formula & symmetry & method & highest infrared-active longitudinal optical mode frequency [cm⁻¹] \\
\hline
ZnSn$_{2}$O$_{5}$ & No. 63 & r2SCAN meta-GGA & 748 \\
Gd$_{2}$W$_{2}$O$_{9}$ & No. 2 & r²SCAN and HSE06 & 938 \\
thallium(III) fluoride & No. 62 & r2SCAN meta-GGA & 516 \\
ZnLi$_{2}$GeS$_{4}$ & Pc & r2SCAN meta-GGA & 447 \\